DFT results

| Formula | System | Theory | Remark | log₁₀ of the uptake-rate ratio of TiN(100) to Si3N4 at 250 °C | log₁₀ of the uptake-rate ratio of TiN(100) to Si3N4 at 350 °C |
|---|---|---|---|---|---|
| clean TiN(100) vs. amorphous Si3N4 (4.3 NH2/nm², 4.3 NH/nm²) | initial uptake of (2,4-dimethylpentadienyl)(ethylcyclopentadienyl)ruthenium after the inhibitor aniline (100 Pa; a full layer wherever it stays), precursor partial pressure 10 Pa | transition-state theory on r²SCAN+rVV10 (no better than guessing on published processes) | this method missed its lab check on sticking probabilities; first steps on ideal surfaces, not a film's selectivity; one patch of a glass that a learned potential made; the slab has a lower form; this approach missed its lab check on selectivity; uptake on Si3N4 may be too low; uptake on TiN(100) is rough | -38.2 | -33.0 |